crystal  symmetry  system  method  lowest zone-center optical phonon frequency (negative if imaginary) [cm^-1]
GaCu₂Mg  P4/mmm  strained +2.4% in shear between [100] and [001]  GGA-PBEsol  85.16